revPBE+D3(BJ) gives the (010) surface of monoclinic CuInSSe in Cc, no. 9 (d_slab = 8.1 Å) (remark: doubtful: it includes the strain energy of another functional's geometry) a surface energy of 0.7 J/m2. PET-OMAD-S (machine-learned potential) gives the (010) surface of monoclinic TaNb2P3 in Cc, no. 9 (d_slab = 14.1 Å) a surface energy of 2.5 J/m2. GGA-PBE gives the (010) surface of Y2Sc2AlPN4 in Imm2 (4.5 Å film) (remark: doubtful: it includes the strain energy of another functional's geometry) a surface energy of 0.9 J/m2. r²SCAN gives the (100) surface of tetragonal ordered InAs0.8Sb0.2 in I-4m2, no. 119 (d_slab = 6.6 Å) (remark: doubtful: it includes the strain energy of another functional's geometry) a surface energy of 0.6 J/m2.